GdHgAsO (P4/nmm)
functional: MACE-MPA-0 (machine-learned potential)
remark: without LO-TO splitting
maximum zone-center phonon frequency (no LO-TO splitting): 381 cm^-1